Compound	Space group	Theory	Result
triclinic C15H8Br2N2	P-1	r2SCAN+rVV10	convex hull distance ΔE_hull 427 meV atom⁻¹; cohesive energy per atom 5.28 eV atom⁻¹; ρ 1.93 g/cc
Pd6Ag2Au	Fmmm	r2SCAN meta-GGA	nearest-neighbour spacing d(Pd–Pd) 2.77 angstrom; nearest-neighbour spacing d(Ag–Ag) 2.78 angstrom; shortest Ag–Au bond length 2.80 angstrom
monoclinic Ca2MoO4F	C2/m	r2SCAN+U	C11 165 GPa; C12 58.5 GPa; C13 90.5 GPa; C22 234 GPa; C23 54.5 GPa; C33 190 GPa
monoclinic Li2PbSiSe2S2	C2	r2SCAN meta-GGA	principal EFG component Vzz at the Si site 0.47 ×10²¹ V/m²; (Vxx − Vyy)/Vzz at the Si site 0.96; principal EFG component Vzz at the Se site 23.5 ×10²¹ V/m²; (Vxx − Vyy)/Vzz at the Se site 0.74; principal EFG component Vzz at the S site 10.1 ×10²¹ V/m²; (Vxx − Vyy)/Vzz at the S site 0.57
monoclinic Cs2YPu3O12	C2/m	r2SCAN meta-GGA	formation energy from the elements -2.71 eV atom⁻¹
YCuIn5	P4/mmm	r2SCAN meta-GGA	shortest Cu–In bond length 2.76 angstrom; nearest-neighbour spacing d(In–In) 2.97 angstrom; shortest Y–In bond length 3.24 angstrom
monoclinic V5Mo7	C2/m	r2SCAN meta-GGA	λ_dip (reflectance) 400 nm; minimum reflectance of the dip 55 %
Cs2Al2Si3O10	Fdd2	r2SCAN meta-GGA	VB1–VB2 splitting 0.00 eV
triclinic C15H11NOS2	P-1	r2SCAN+rVV10	theoretical E_gap 2.34 eV
monoclinic C2H6OS	P21/c	r2SCAN+rVV10	C11 21.7 GPa; C12 7.8 GPa; C13 10.1 GPa; C22 12.9 GPa; C23 4.6 GPa; C33 15.7 GPa
monoclinic Zr2Au2InAl	Pm	r2SCAN meta-GGA	formation energy from the elements -0.64 eV atom⁻¹
monoclinic Cs3U2O6(PO4)	C2/c	r2SCAN shifted to the HSE06 gap + SOC	photon energy at which the direct absorption coefficient reaches 1 μm⁻¹ 4.05 eV; theoretical excess of the optical onset over the energy gap 0.25 eV; photon energy at which the direct absorption coefficient reaches 10 μm⁻¹ 5.03 eV; α_direct at λ = 589 nm 0.00 per μm; ideal solar cell efficiency for a 0.5 μm thick absorber with direct absorption only 0.1 %